## ordered Hf₀.₅Zr₁.₅SnC (#156)
r²SCAN results
spectral reflectance R(λ) at 450 nm: 49 %
spectral reflectance R(λ) at 550 nm: 47 %
spectral reflectance R(λ) at 633 nm: 47 %
spectral reflectance R(λ) at 650 nm: 47 %

## Al₂Ru₂Sc (#127)
r²SCAN results
spectral reflectance R(λ) at 450 nm: 47 %
spectral reflectance R(λ) at 550 nm: 49 %
spectral reflectance R(λ) at 633 nm: 51 %
spectral reflectance R(λ) at 650 nm: 53 %

## Bi (Im-3m)
r2SCAN+rVV10 results
spectral reflectance R(λ) at 450 nm: 72 %
spectral reflectance R(λ) at 550 nm: 79 %
spectral reflectance R(λ) at 633 nm: 82 %
spectral reflectance R(λ) at 650 nm: 81 %

## Y₆CSe₃S₂ (#12)
r²SCAN results
spectral reflectance R(λ) at 450 nm: 21 %
spectral reflectance R(λ) at 550 nm: 17 %
spectral reflectance R(λ) at 633 nm: 43 %
spectral reflectance R(λ) at 650 nm: 48 %

## Co₅Ca₂C₄ (#69)
r²SCAN results
spectral reflectance R(λ) at 450 nm: 47 %
spectral reflectance R(λ) at 550 nm: 48 %
spectral reflectance R(λ) at 633 nm: 48 %
spectral reflectance R(λ) at 650 nm: 48 %

## vanadium disulfide (VS₂) (#166)
r2SCAN+rVV10 results
spectral reflectance R(λ) at 450 nm: 30 %
spectral reflectance R(λ) at 550 nm: 45 %
spectral reflectance R(λ) at 633 nm: 43 %
spectral reflectance R(λ) at 650 nm: 42 %

## CuNi₂Sc₆ (#71)
r²SCAN results
spectral reflectance R(λ) at 450 nm: 49 %
spectral reflectance R(λ) at 550 nm: 54 %
spectral reflectance R(λ) at 633 nm: 55 %
spectral reflectance R(λ) at 650 nm: 55 %

## SrLa2B18 (P4/mmm)
r²SCAN results
spectral reflectance R(λ) at 450 nm: 27 %
spectral reflectance R(λ) at 550 nm: 25 %
spectral reflectance R(λ) at 633 nm: 15 %
spectral reflectance R(λ) at 650 nm: 13 %

## PdNiTa (#63)
r²SCAN results
spectral reflectance R(λ) at 450 nm: 51 %
spectral reflectance R(λ) at 550 nm: 53 %
spectral reflectance R(λ) at 633 nm: 52 %
spectral reflectance R(λ) at 650 nm: 52 %

## Mg3Au4In7 (C2/m)
r²SCAN results
spectral reflectance R(λ) at 450 nm: 80 %
spectral reflectance R(λ) at 550 nm: 80 %
spectral reflectance R(λ) at 633 nm: 80 %
spectral reflectance R(λ) at 650 nm: 80 %

## CuYSi (#109)
r²SCAN results
spectral reflectance R(λ) at 450 nm: 24 %
spectral reflectance R(λ) at 550 nm: 44 %
spectral reflectance R(λ) at 633 nm: 58 %
spectral reflectance R(λ) at 650 nm: 61 %

## Pd6As2Se (C2/m)
r²SCAN results
spectral reflectance R(λ) at 450 nm: 51 %
spectral reflectance R(λ) at 550 nm: 55 %
spectral reflectance R(λ) at 633 nm: 59 %
spectral reflectance R(λ) at 650 nm: 59 %